Calculated properties

crystal & space group & functional & result \\
\hline
Co$_6$Hf$_3$B$_3$SiGe$_2$ & Fmm2 & PET-OMat-S (machine-learned potential) & Voigt–Reuss–Hill shear modulus 108.9 GPa; VRH Young's modulus 276.5 GPa; highest zone-center phonon frequency of the computed cell 519.4 cm⁻¹; formation energy referenced to the I4mm phases of HfCo$_2$BSi and HfCo$_2$BGe 2.813 meV/atom; Poisson's ratio (Hill) 0.270; isotropic aggregate V$_P$ 5.863 km s⁻¹ \\
MnPd$_3$S$_4$ & P4$_2$/m & MACE-MPA-0 (machine-learned potential) & Voigt–Reuss–Hill shear modulus 26.57 GPa; VRH Young's modulus 73.47 GPa; C$_{11}$ 152.3 GPa; C$_{12}$ 76.87 GPa; C$_{13}$ 77.32 GPa; C$_{33}$ 171.9 GPa \\
AlCsTe$_2$ & C2/c & PET-OMAD-S (machine-learned potential) & Voigt–Reuss–Hill shear modulus 4.71 GPa; VRH Young's modulus 12.35 GPa; Poisson's ratio (Hill) 0.312; isotropic aggregate V$_P$ 1.986 km s⁻¹; polycrystalline shear wave velocity 1.038 km s⁻¹; Debye temperature (elastic) 101.5 K \\
FeRu$_2$Ti$_3$ & P4/mmm & DFT-PBEsol & Voigt–Reuss–Hill shear modulus 106.3 GPa; VRH Young's modulus 275.5 GPa; C$_{11}$ 429.4 GPa; C$_{12}$ 123.6 GPa; C$_{13}$ 120.9 GPa; C$_{33}$ 432.1 GPa \\